Calculated properties

With PBEsol, we obtain for MnCs₂I₆ in Fm-3m, cubic a bulk elastic modulus of 12 GPa.
Calculations on ZrCu4Mg in F-43m with r²SCAN yield a bulk elastic modulus of 128 GPa.